Simulation summary

PBE0-D3(BJ)//ωB97X-D3(BJ) run on gas-phase ligand-exchange reaction TiBr4 + Al(CH3)3 → Ti(CH3)Br3 + Al(CH3)2Br (remark: not checked against measurements) finished: enthalpy change at 298 K from the separated reactants to the singlet activated complex of step 1 of 2 = -14.0 kJ/mol
ωB97M-V//ωB97X-D3(BJ) run on the gas-phase reaction HN(CH3)2 + Si(OH)(OSiH3)3 → H2O + Si(OSiH3)3(N(CH3)2), second reactant: a molecular model of a lone silanol; surface modeled: silica (remark: not checked against measurements) finished: enthalpy change at 298 K from the separated reactants to the singlet activated complex of step 1 of 2 = 85.1 kJ/mol
PBE0-D3(BJ)//ωB97X-D3(BJ) run on gas-phase insertion MoH2Cp2 + SiF2 → MoH(SiHF2)Cp2 (remark: the same calculation in ωB97M-V missed its lab check on activation energies; part of the path wasn't followed, so the barrier may be higher) finished: singlet TS enthalpy at 298 K with respect to the isolated reactants = 4.6 kJ/mol
r2SCAN-D4//ωB97X-D3(BJ) run on gas-phase protolysis Pt(CH3)3Cp + HCl → Pt(CH3)2CpCl + CH4 (remark: the same calculation in ωB97M-V missed its lab check on activation energies) finished: enthalpy change at 298 K from the separated reactants to the singlet activated complex of step 1 of 2 = 103.2 kJ/mol
PW6B95-D3(BJ)//ωB97X-D3(BJ) run on gas-phase ligand-exchange reaction NbF5 + AlH3 → NbHF4 + AlH2F (remark: not checked against measurements) finished: enthalpy change at 298 K from the separated reactants to the singlet activated complex of step 2 of 2 = -93.2 kJ/mol
r2SCAN-D4//ωB97X-D3(BJ) run on the gas-phase ligand exchange Rh(acac)(cod) + BH3 → RhH(cod) + BH2OC(CH3)(CHC(CH3)(O)), acac: acetylacetonate, cod: 1,5-cyclooctadiene (remark: not checked against measurements; a lower saddle may exist) finished: enthalpy change at 298 K from the separated reactants to the singlet activated complex of step 2 of 2 = -3.6 kJ/mol
CCSD(T)//ωB97X-D3(BJ) run on vapor-phase oxidative addition (OA) step Ru(CO)4 + HCl → RuHCl(CO)4 (remark: the same calculation in ωB97M-V missed its lab check on activation energies; part of the path wasn't followed, so the barrier may be higher; its basis overbinds saddles with such heavy atoms, so the barrier is probably too low) finished: singlet TS enthalpy at 298 K with respect to the isolated reactants = -14.6 kJ/mol
PW6B95-D3(BJ)//ωB97X-D3(BJ) run on gas-phase protolysis Mo(CH2CHCH2)Cp(CO)2 + HI → Mo(CH2CHCH2)I(CO)2 + CpH (remark: the same calculation in ωB97M-V missed its lab check on activation energies; DFT didn't confirm the whole path; the saddle lies below the separated products; part of the path wasn't followed, so the barrier may be higher) finished: singlet TS enthalpy at 298 K with respect to the isolated reactants = 81.8 kJ/mol
ωB97M-V//ωB97X-D3(BJ) run on the gas-phase reaction HfCpCl3 + HOSiH2OSiH2OH → Hf(OSiH2OSiH2OH)Cl3 + CpH, path: direct proton transfer from the second OH; second reactant: a molecular model of a pair of neighbouring silanols; surface modeled: silica (remark: not checked against measurements) finished: enthalpy change at 298 K from the separated reactants to the singlet activated complex of step 2 of 2 = 14.1 kJ/mol
CCSD(T)//ωB97X-D3(BJ) run on vapor-phase oxidative addition (OA) step RhCl(PF3) + SiH4 → RhH(SiH3)Cl(PF3) (remark: the same calculation in ωB97M-V missed its lab check on activation energies; its basis overbinds saddles with such heavy atoms, so the barrier is probably too low) finished: H(TS) − H(separated reactants) at 298 K for triplet step 2 of 2 = 41.3 kJ/mol
PBE0-D3(BJ)//ωB97X-D3(BJ) run on vapor-phase oxidative addition (OA) step Co(CH2CHCH2)(CO)2 + H2 → CoH2(CH2CHCH2)(CO)2 (remark: the same calculation in ωB97M-V missed its lab check on activation energies) finished: enthalpy change at 298 K from the separated reactants to the singlet activated complex of step 1 of 2 = 0.5 kJ/mol
r2SCAN-D4//ωB97X-D3(BJ) run on gas-phase silylation Ru(MeCp)2 + SiH4 → Ru(MeCp)(SiH3) + MeCpH, MeCpH: 1-methylcyclopentadiene (remark: not checked against measurements) finished: enthalpy change at 298 K from the separated reactants to the singlet activated complex of step 2 of 2 = 133.9 kJ/mol